Calculated properties

Cu4PbSiS4Se2 (Cm), -3.6% biaxial strain in the (001) plane
functional: r2SCAN
density of states within about 0.4 eV of the Fermi level: 0.323 states/eV per atom
energy relative to the unstrained cell: 19.09 meV/atom
mean in-plane stress, positive in tension: -4.211 GPa

TaFeTe2 (P3m1), spins parallel
functional: rVV10
density of states within about 0.4 eV of the Fermi level: 0.568 states/eV per atom
spin polarisation near the Fermi level: -52.56 %
largest spin moment on one atom: 0.949 μB

Mo4NiGaS8 (F-43m)
functional: r2SCAN
density of states within about 0.4 eV of the Fermi level: 0.455 states/eV per atom
shear modulus (Hill average): 42.58 GPa
Young's modulus (Hill average): 115.4 GPa
elastic constant C11: 177.1 GPa
elastic constant C12: 110.1 GPa
elastic constant C44: 49.97 GPa

Fe5Co6Ga (Cmmm)
functional: PBEsol
density of states within about 0.4 eV of the Fermi level: 0.767 states/eV per atom
spin polarisation near the Fermi level: -57.56 %
shear modulus (Hill average): 100.4 GPa
Young's modulus (Hill average): 260.1 GPa
largest spin moment on one atom: 2.778 μB
Poisson's ratio (Hill average): 0.296

Zr3InN2 (P6_3/mmc), P = 16 GPa
functional: TM
density of states within about 0.4 eV of the Fermi level: 0.462 states/eV per atom

TeSe2 (Pa-3)
functional: rSCAN
density of states within about 0.4 eV of the Fermi level: 0.321 states/eV per atom

IrRh5Al8 (P2/m), +0.75% biaxial strain in the (001) plane
functional: PBEsol
density of states within about 0.4 eV of the Fermi level: 0.430 states/eV per atom
energy relative to the unstrained cell: 1.481 meV/atom
mean in-plane stress, positive in tension: 2.136 GPa

Ta6MoW4Ru (Imm2)
functional: r2SCAN
density of states within about 0.4 eV of the Fermi level: 0.540 states/eV per atom

Hf3GeSn2 (P3m1)
functional: vdW-DF2
density of states within about 0.4 eV of the Fermi level: 0.925 states/eV per atom

Ga5Sb3N5As3 (Pm)
functional: HSE06
density of states within about 0.4 eV of the Fermi level: 0.176 states/eV per atom

FeB-type HfSi (Pnma)
functional: r2SCAN-L
density of states within about 0.4 eV of the Fermi level: 0.258 states/eV per atom

SrCaTi4O8 (Amm2)
functional: r2SCAN
density of states within about 0.4 eV of the Fermi level: 0.414 states/eV per atom

CoPtNi3Al5 (P4mm), P4mm ordering, 9% unlike pairs
functional: PBEsol
density of states within about 0.4 eV of the Fermi level: 0.460 states/eV per atom
spin polarisation near the Fermi level: 2.68 %
largest spin moment on one atom: 0.309 μB
energy relative to the P4mm order with 18% unlike pairs: -2.062 meV/atom

Cu4Ga4SeSTe6 (Pm)
functional: LDA
density of states within about 0.4 eV of the Fermi level: 0.426 states/eV per atom

Co6AgRu2Al6 (Fmmm)
functional: PBEsol
density of states within about 0.4 eV of the Fermi level: 0.753 states/eV per atom
spin polarisation near the Fermi level: -55.25 %
largest spin moment on one atom: 1.312 μB

ZnGd3O (R-3m)
functional: r2SCAN
density of states within about 0.4 eV of the Fermi level: 0.650 states/eV per atom
shear modulus (Hill average): 46.95 GPa
Young's modulus (Hill average): 117.8 GPa
elastic constant C11: 139.3 GPa
elastic constant C12: 48.80 GPa
elastic constant C13: 52.58 GPa

Ga (R-3m), biaxial ε_∥ = -1.5%, (0001) plane
functional: BEEF-vdW
density of states within about 0.4 eV of the Fermi level: 0.324 states/eV per atom
mean in-plane stress, positive in tension: -1.271 GPa

Sc6SnGeS4 (C2/m), -1% [010] uniaxial strain
functional: r2SCAN
density of states within about 0.4 eV of the Fermi level: 0.503 states/eV per atom
energy relative to the unstrained cell: 0.637 meV/atom
uniaxial stress, positive in tension: -1.054 GPa

Ta3Cr7FeAl (P3m1)
functional: AM05
density of states within about 0.4 eV of the Fermi level: 0.932 states/eV per atom

InCo4NiSe8 (F-43m)
functional: r2SCAN
density of states within about 0.4 eV of the Fermi level: 0.490 states/eV per atom
shear modulus (Hill average): 35.61 GPa
Young's modulus (Hill average): 95.17 GPa
elastic constant C11: 144.9 GPa
elastic constant C12: 72.81 GPa
elastic constant C44: 35.31 GPa

YBiS (P4/nmm)
functional: rev-vdW-DF2
density of states within about 0.4 eV of the Fermi level: 0.130 states/eV per atom

TaWMo2Se8 (P-6m2), biaxial ε_∥ = -1.5%, (0001) plane
functional: r2SCAN+rVV10
density of states within about 0.4 eV of the Fermi level: 0.208 states/eV per atom
energy relative to the unstrained cell: 7.094 meV/atom
mean in-plane stress, positive in tension: -3.581 GPa

Hf3SnO2 (C2/m)
functional: HSE06
density of states within about 0.4 eV of the Fermi level: 0.275 states/eV per atom

SrPb2 (P2_1/m)
functional: r2SCAN
density of states within about 0.4 eV of the Fermi level: 0.138 states/eV per atom